SnHfS4 in P-4m2
functional: GGA-PBEsol
me*: 0.59 mₑ